{"compound": "ordered FeTe0.25Se0.75", "space_group": "Amm2", "method": "hybrid DFT (HSE06)", "calculated band gap [eV]": 1.89}
{"compound": "AgRuTeO6", "space_group": "P-31c", "method": "r2SCAN with spin–orbit coupling", "anisotropy constant K [MJ/m³]": 0.55, "magneto-crystalline anisotropy energy E_MCA [meV per magnetic atom]": 0.40}
{"compound": "Zr4ZnAl", "space_group": "I422", "method": "DFT (r2SCAN)", "number of interstitial electrons per formula unit": 0.15}
{"compound": "orthorhombic ErVO3", "method": "r2SCAN+U", "EFG tensor eigenvalue V_zz for V [×10²¹ V/m²]": -6.39, "EFG asymmetry (V)": 0.34, "V quadrupolar coupling magnitude [MHz]": 8.03, "highest-frequency V NQR line [MHz]": 1.70}